Computed values

* Ta2NbN3 in #174: PET-OMat-S (machine-learned potential) bulk modulus B 299 GPa
* Co2AlPb2 in #164: SevenNet-l3i5 (machine-learned potential) bulk modulus B 43 GPa
* zinc-blende AlAs in #216: PBEsol bulk modulus B 72 GPa; vs experimental value: bulk modulus 77 GPa (zincblende)
* YScTa2O8 in #1: MACE-MPA-0 (machine-learned potential) bulk modulus B 118 GPa